First-principles data

## low-density a-InGaZnO$_4$ (ρ = 5.24 g/cm³), O atom (bonded to 1 In and 2 Ga; 3.35 Å from the defect) at an O vacancy holding two H (charge +2; as one H on metal and a hydroxyl; the missing O was bonded to 2 Ga and 2 Zn; nearest metals Ga at 1.8 Å, Ga at 1.9 Å, Zn at 2.6 Å, Zn at 3.4 Å and Zn at 3.6 Å)
HSE06 on r2SCAN geometries results
remark: such values missed their lab check; a learned potential made the glass; includes a lasting rearrangement of the glass
¹⁷O QCC (C_Q): 6.03 MHz